Simulation summary

## NaNiSe2(001) [C2/c, #15], slab thickness = 4.9 Å
PBE results
density of states within about 0.2 eV of the Fermi energy: 0.714 states/eV per atom

## HfSeTe [P3m1, #156], 2D slab, 1L
r2SCAN+rVV10 results
density of states within about 0.2 eV of the Fermi energy: 0.136 states/eV per atom

## indium (In), (001)-oriented film, around 12 angstroms thick, outermost indium swapped out for gold
PBEsol results
remark: doubtful
density of states within about 0.2 eV of the Fermi energy: 0.531 states/eV per atom

## YAlSi(110) [Cmcm, #63], slab thickness = 7.5 Å
LDA results
density of states within about 0.2 eV of the Fermi energy: 0.569 states/eV per atom